{"formula": "ZrSSe", "sg": "R3m", "xc": "GFN1-xTB (tight binding)", "remark": "doubtful: it relaxed to a cell whose proportions differ from the given one's by over 8%", "volume [Å³/atom]": 22.3}